According to PET-OMAD-S (machine-learned potential), lead zirconium hafnium oxide (Pb2ZrHfO6) in R3m, No. 160 ([0001] axis strained by +1.6%, remaining dimensions unchanged) has an energy relative to the unstrained cell of 2.109 meV/atom and a uniaxial stress, positive in tension of 2.912 GPa.
At the rev-vdW-DF2 level, TiMo3Se4Te4 in Pm, No. 6 ((001) plane strained biaxially by +2.4%, remaining dimensions unchanged) (remark: doubtful) shows an energy relative to the unstrained cell of 12.24 meV/atom.
At the DFT-PBEsol level, LiInO2 in R-3m (-1.5% uniaxial strain along [0001]) shows an energy relative to the unstrained cell of 1.210 meV/atom and a uniaxial stress, positive in tension of -2.013 GPa.
According to Stillinger-Weber (force field), an atomically thin sheet of ordered W0.5Mo0.5S2 (εyy = +6%, other strain components zero, y in-plane and ⊥ shortest lattice vector) has an energy relative to the unstrained cell of 33.33 meV/atom and a uniaxial stress, positive in tension of 5.973 N/m.
At the DFT-PBEsol level, PtNi3GeSi3 in Pm, No. 6 ([100] axis strained by +3%, remaining dimensions unchanged) (remark: doubtful) shows an energy relative to the unstrained cell of 9.678 meV/atom.
According to EAM (force field), the Ag-Al compound AgAl in Pmmn, No. 59 ((010)-plane biaxial strain: -1.2%) (remark: doubtful: it relaxed to a cell whose proportions differ from the given one's by over 8%) has an energy relative to the unstrained cell of 1.569 meV/atom and a mean in-plane stress, positive in tension of -1.283 GPa.
At the optB88-vdW level, potassium strontium lanthanum oxide (K2Sr3La2O7) in Immm, No. 71 (uniaxially strained by +1.2% along [100]) shows an energy relative to the unstrained cell of 1.063 meV/atom and a uniaxial stress, positive in tension of 1.442 GPa.
At the GFN1-xTB (tight binding) level, wurtzite CuI in P63mc (+0.8% uniaxial strain along [0001]) shows an energy relative to the unstrained cell of 0.397 meV/atom and a uniaxial stress, positive in tension of 0.538 GPa.